Calculations on the intermediate in the aqueous oxidation of the Si-Sb bond of SiF3-SbH2 (a cluster model of antimony-doped silicon) by HO2⁻ (3 further explicit waters, etchant at 1 mol/L, multistep oxidation; at this point: adduct) with ωB97M-V/SMD//B3LYP-D4 yield a Wiberg bond index of the Si–Sb bond to the leaving group of 0.86, an intrinsic atomic orbital partial charge on the central silicon atom of 1.64 e, an intrinsic atomic orbital (IAO) charge of the departing antimony of 0.09 e and a Wiberg bond order (WBO) of the new silicon–oxygen bond of 0.56.